Calculated properties

freestanding (010)-oriented ZrO₂ thin film 6 cation layers thick, cut from the ferroelectric orthorhombic Pca2_1 phase, polar axis c, bare | r²SCAN+rVV10 (remark: not checked against measurements) | average bond length in cation layer 1 from the surface (averaged over both surfaces) 2.088 Å | average bond length in cation layer 2 from the surface (averaged over both surfaces) 2.146 Å | average bond length in cation layer 3 from the surface (averaged over both surfaces) 2.154 Å